Computed values

compound, space group, theory, result
Ir2O2F3, #15, r²SCAN, stiffness matrix element C11 278 GPa; stiffness matrix element C12 109 GPa; stiffness matrix element C13 78.8 GPa; stiffness matrix element C22 199 GPa; stiffness matrix element C23 130 GPa; stiffness matrix element C33 191 GPa
CaFeBN, #129, r²SCAN, DOS(EF) 0.29 per eV per atom
SrSc4Zn5, #123, r²SCAN, L* value 76; color coordinate a* 0.00; CIELAB b* 1; CIELAB chroma C* 1
CaLa2ZrAs4, P2/m, r2SCAN+rVV10, interband imaginary permittivity ε″ at 3 eV 9.5; interband imaginary permittivity ε″ at 5 eV 8.1
MoPd2, #71, r²SCAN, stiffness matrix element C11 400 GPa; stiffness matrix element C12 207 GPa; stiffness matrix element C13 113 GPa; stiffness matrix element C22 332 GPa; stiffness matrix element C23 189 GPa; stiffness matrix element C33 420 GPa
BaNiRhSn2, #119, r²SCAN, L* value 73; color coordinate a* -1; CIELAB b* 5; CIELAB chroma C* 5
Pt6AuZn, #123, r²SCAN, calculated Eg^SOC 0.00 eV
LaRhAgSn2, #129, r²SCAN, lanthanum 5d occupation number per atom 2.1; La 5d-band center vs. EF (occupied states) -2.07 eV; lanthanum 4f occupation number per atom 0.2; La 4f-band center vs. EF (occupied states) -1.45 eV; rhodium 4d occupation number per atom 8.5; Rh 4d-band center vs. EF (occupied states) -2.38 eV